First-principles data

α-cristobalite SiO2(101) with 4.9 OCH3 per nm², reaction SiMe3(NMe2) → SiMe3* + NMe2* (opening one of the surface's Si-O bonds; SiMe3(NMe2) = (dimethylamino)trimethylsilane), 1.63 nm² cell, gas at 10 Pa | transition-state theory on optB88-vdW//r²SCAN+rVV10 (remark: r2SCAN+rVV10 missed its lab check on sticking probabilities; a lower path may exist; a lower, reacted state exists; with estimated vibrations) | log10 of the rate constant from the adsorbed state in s⁻¹ at 250 °C -22.4